First-principles data

Σ65 (11 3 0)[001] symmetric tilt grain boundary in bcc W / r²SCAN (remark: not checked against measurements) / W_sep 5.57 J m⁻²